First-principles data

rutile hafnia [#136], (001) slab, slab thickness = 8.0 Å | r2SCAN meta-GGA | ionization potential (IP): 5.39 eV
TaNbAs2 [Imm2], (010) surface, 5.2 Å film | DFT (PBEsol) | surface energy γ: 2.61 J m-2
PdPtSTe [R3m], sheet, 4 layers | optB88-vdW | cleavage energy: 0.68 J m-2
ZrVWC$_2$ [#160] | SevenNet-l3i5 (machine-learned potential) | B$_0$: 220 GPa